a 3-atom Nb cluster on bare Ge(100), with buckled dimers (p(2×2)), lowest form found, unreacted with the surface by DFT-PBEsol (remark: the same calculation in r2SCAN+rVV10 missed its lab check; may include a change of the surface itself; an atom lies within the surface; the program warned about an electronic state; the flat form isn't level) -> binding energy per atom relative to isolated adatoms (positive = bound) 0.18 eV, excess energy per atom relative to the bulk metal 1.01 eV, energy released per atom on forming the adsorbed cluster from free gas-phase atoms (positive if exothermic) 6.69 eV